Computed values

Compound; Space group; Functional; Bulk modulus [GPa]; experimental value
Nb2TeSe3I4; P1, no. 1; r2SCAN+D4; 20; -
Mg-Pd-In compound MgPdIn; F-43m, no. 216; DFT-r2SCAN; 78; -
TmAuS2 (thulium gold sulfide); R-3m, no. 166; DFT-r2SCAN; 66; -
PbBe3Al2O7 (lead beryllium aluminum oxide); P63mc, no. 186; DFT-r2SCAN; 189; -
HfTa2C2 (hafnium tantalum carbide); R-3m, no. 166; DFT-r2SCAN; 261; -
Sc6Ti21C26 (scandium titanium carbide); Fm-3m, no. 225; DFT-r2SCAN; 228; -
DyYF6; P321; DFT-r2SCAN; 140; -
CoNiSi2 (cobalt nickel silicide); Pmn21, no. 31; DFT-r2SCAN; 193; -
WO3 (tungsten oxide); P63, no. 173; DFT-r2SCAN; 50; WO3 (P21/c): bulk modulus = 27 GPa
KCr3Ir2S8 (potassium chromium iridium sulfide); C2/m, no. 12; DFT-r2SCAN; 65; -
Na16Hg3Te8 (sodium mercury telluride); R3m, no. 160; r2SCAN+rVV10; 21; -
ReTeSe; F-43m, no. 216; r2SCAN+rVV10; 86; -
TiO(SO4); P4/n; r2SCAN+U; 63; -
La-Pd compound LaPd5; P6/mmm, no. 191; DFT-r2SCAN; 140; -
Co2Ga2GeSb; R3m, no. 160; DFT-PBEsol; 119; -
AcPaHf2N4 (actinium protactinium hafnium nitride); R-3m, no. 166; DFT-r2SCAN; 202; -
Zn2AsI; I-42d, no. 122; r2SCAN+rVV10; 43; -
Ba7Ir2O13 (barium iridium oxide); P-1, no. 2; DFT-r2SCAN; 78; -
RbSc4TiB8O2; R-3m; r2SCAN+rVV10; 176; -
Ca3MoO6 (calcium molybdenum oxide); R-3c, no. 167; r2SCAN+U; 99; -
SiC; P-3m1, no. 164; DFT-r2SCAN; 221; SiC (cubic, F-43m): bulk modulus = 210 GPa (polycrystal, 293 K)
MnHf3Se7 (manganese hafnium selenide); Pnma, no. 62; r2SCAN+rVV10; 40; -
ScHf4N4 (scandium hafnium nitride); C2/m, no. 12; DFT-r2SCAN; 226; -
Cs16Li16Co7BO32; P1, no. 1; r2SCAN+U; 42; -
ikunolite (Bi4S3); R-3m; r2SCAN+D4; 32; -
Sr2Mg2CuAs3; P63/mmc; r2SCAN+rVV10; 58; -
NaTi2W7Si18N36; P-6m2, no. 187; DFT-r2SCAN; 87; -
BaLa2NiO5; Immm; r2SCAN+U; 122; -
Ti-Ir-Pt-Zn compound Ti2Ir2PtZn; C2/m, no. 12; DFT-PBEsol; 237; -
Bi2Se (bismuth selenide); P-3m1, no. 164; r2SCAN+rVV10; 37; -
La2Rh; Pnma; DFT-r2SCAN; 32; -
Ni25Si9 (nickel silicide); P-3, no. 147; DFT-r2SCAN; 225; -